The (001) surface of intermetallic CaGa4 (I4/mmm) (terminated by half a layer of Ca, with Ga beneath) was studied in r²SCAN, where its workfunction equals 3.53 eV.
Within r²SCAN, the (010) surface of epsilon-SnCu3 (Cmcm) (Sn-terminated, with Cu, 2 Cu, 2 Cu, Cu, Sn, Sn, Cu, 2 Cu, 2 Cu and Cu beneath) is found to have a workfunction of 4.55 eV.
Within r²SCAN, the (001) surface of LaInO (lanthanum indium oxide) (P4/nmm) (La-terminated, with 2 O beneath) is found to have a workfunction of 3.38 eV.
The (110) surface of intermetallic HfTaCr4 (F-43m) (terminated by half a layer of Cr, with HfTaCr2 beneath) was studied in r²SCAN, where its workfunction equals 4.08 eV.
Within r²SCAN, the (20-1) surface of W2La2Si2C (C2/m) (La-terminated, with W beneath) is found to have a workfunction of 2.37 eV.
Within r²SCAN, the (101) surface of intermetallic LuCr4Al8 (I4/mmm) (Al-terminated, with Al and Cr2Al2 beneath) is found to have a workfunction of 4.36 eV.
The (001) surface of tetragonal Ni3La4O10 (LaO-terminated, with NiO2, LaO, NiO2, La and O beneath) was studied in r²SCAN, where its workfunction equals 3.08 eV.
The (010) surface of CrB-type NiPr (Pr-terminated, with Ni beneath) was studied in r²SCAN, where its workfunction equals 2.46 eV.
The (001) surface of HfNi2Si2 (hafnium nickel silicide) (I4/mmm) (Si-terminated, with 2 Ni beneath) was studied in r²SCAN, where its workfunction equals 4.46 eV.
Within r²SCAN, the (100) surface of cubic Laves phase Ni2Pu (terminated by half a layer of Ni, with Pu beneath) is found to have a workfunction of 3.37 eV.
Within r²SCAN, the (001) surface of CoNi5 (C2/m) (ending in half a plane of Ni over Ni, Ni and Co) is found to have a workfunction of 4.54 eV.
The (110) surface of BaPtGa (P213) (ending in Ba over BaPtGa) was studied in r²SCAN, where its workfunction equals 2.16 eV.
Within r²SCAN, the (100) surface of intermetallic La4ZnIn3 (P4/mmm) (ZnIn3-terminated, with 4 La beneath) is found to have a workfunction of 4.16 eV.
The (100) surface of Cu3V2O11 (C2/m) (terminated by 2 O, with 4 Cu beneath) was studied in r²SCAN, where its workfunction equals 6.28 eV.
Within r²SCAN, the (001) surface of ordered YMg0.25Zn0.75 (Pmmm) (Zn-terminated, with Y beneath) is found to have a workfunction of 3.56 eV.
The (010) surface of Sc6Sb5Se (C2/m) (Sc2Sb2-terminated, with Sc2SbSe beneath) was studied in r²SCAN, where its workfunction equals 4.20 eV.